{"compound": "TaTe5", "space_group": "Cmcm", "method": "PBE", "net magnetization [μB/atom]": 0.00}
{"compound": "Rb2Sr(O2)2", "space_group": "Fddd", "method": "r2SCAN", "net magnetization [μB/atom]": 0.00}
{"compound": "Hf3Al4C6", "space_group": "R-3m", "method": "r2SCAN", "net magnetization [μB/atom]": 0.00}
{"compound": "LiFe2F5", "space_group": "Fddd", "method": "r2SCAN+U", "net magnetization [μB/atom]": 0.00}
{"compound": "MgBe2As2", "space_group": "P-3m1", "method": "r2SCAN+rVV10", "net magnetization [μB/atom]": 0.00}
{"compound": "Y3CoPd2Pb3", "space_group": "P-62m", "method": "r2SCAN", "net magnetization [μB/atom]": 0.00}
{"compound": "K2Pt3Sb", "space_group": "P-1", "method": "r2SCAN+rVV10", "net magnetization [μB/atom]": 0.00}
{"compound": "iron(III) oxychloride", "space_group": "Pmm2", "method": "r2SCAN+U", "net magnetization [μB/atom]": 0.00}
{"compound": "Li2SnTeO6", "space_group": "Pnn2", "method": "PBE", "net magnetization [μB/atom]": 0.00}
{"compound": "LaNdAsTe", "space_group": "P2_1/m", "method": "PBE", "remark": "4f moments left out", "net magnetization [μB/atom]": 0.00}
{"compound": "Mg2SiS4", "space_group": "I-4", "method": "r2SCAN+rVV10", "net magnetization [μB/atom]": 0.00}
{"compound": "ordered Na1.75Li0.25GeO3", "space_group": "P2/m", "method": "r2SCAN", "net magnetization [μB/atom]": 0.00}
{"compound": "GdYb4O5", "space_group": "I4/m", "method": "r2SCAN", "net magnetization [μB/atom]": 0.00}
{"compound": "bcc tellurium(VI) fluoride", "space_group": "Im-3m", "method": "r2SCAN", "net magnetization [μB/atom]": 0.00}
{"compound": "Rb2NaHoF6", "space_group": "I4/m", "method": "HSE06", "remark": "4f moments left out", "net magnetization [μB/atom]": 0.00}
{"compound": "lead bromide chloride", "space_group": "Imma", "method": "r2SCAN+rVV10", "net magnetization [μB/atom]": 0.00}